Simulation summary

| Crystal | Space group | System | Theory | Surface energy [J/m2] |
|---|---|---|---|---|
| Co8RhGe8Te7 | P1 | (001) surface | r2SCAN | 0.5 |